| crystal | symmetry | method | remark | total magnetic moment per atom [Bohr magnetons per atom] |
|---|---|---|---|---|
| trigonal CsVMoCl6 | P3m1 | r2SCAN+U+rVV10 | - | 0.00 |
| orthorhombic Sr2CaGeH2 | Cmcm | r2SCANh | - | 0.00 |
| triclinic Na2Li5Cu2Cl11 | P-1 | DFT-r2SCAN | the magnetic order is undecided | 0.10 |
| cubic Mn6ZnGaC2 | Fm-3m | DFT-PBE | - | 0.00 |